formula; case; method; remark; distance from Br to the nearest surface Ru atom [Å]; distance from Br to the farthest surface Ru atom bonded to it [Å]; length of the Br-Al bond to the substrate [Å]; height relative to the topmost heavy atom of the surface before adsorption [Å]
bare RuAl (110) substrate; "Br atom (bonded to 2 Ru and Al of the surface; one of 2 alike) of reacted SiBr4 (split into BrSi (on Ru), 2 × Br (on Al and Ru) and Br (on Ru)), coverage 1.00 per nm²"; r2SCAN+rVV10; other products may be lower; 2.54; 2.60; 2.71; 2.2